DFT results

Q: What does GGA-PBEsol give for an In_Si center in hexagonal TaSiC2 (No. 186) (substitution level 1/8)?
A: The D(E) averaged from about 0.4 eV below to about 0.4 eV above EF is 0.317 states/eV per atom.

Q: What does r²SCAN give for a neutral V_Si center (site 2 of 3) in trigonal TaSi3C4 (No. 156) (calculated in a cell of 32 atoms)?
A: The D(E) averaged from about 0.4 eV below to about 0.4 eV above EF is 0.221 states/eV per atom.

Q: What does GGA-PBE give for orthorhombic MnFeCo2B2 (No. 42)?
A: The D(E) averaged from about 0.4 eV below to about 0.4 eV above EF is 0.800 states/eV per atom, the spin polarization around the Fermi energy is -12.91 % and the max. atomic spin moment ms is 1.632 μB.

Q: What does r²SCAN give for hcp Cu ((0001) biaxial strain, ε∥ = -1.2%) (remark: doubtful)?
A: The D(E) averaged from about 0.4 eV below to about 0.4 eV above EF is 0.299 states/eV per atom.